{"formula": "C", "sg": "Fd-3m", "case": "Li on C's site, charge -2, spin 1/2, about C3v symmetry, nucleus: C with 4 C at 1.49 to 1.55 Å, 1.49 Å from the atom with the most spin, mean of 3 alike", "xc": "DD-PBE0 on HSE06 geometries", "isotropic ¹³C hyperfine coupling a [MHz]": -12.8, "axial ¹³C hyperfine coupling b (A∥ = a + 2b) [MHz]": 1.35, "net spin on the atom (in its Voronoi cell) [electrons]": 0.000}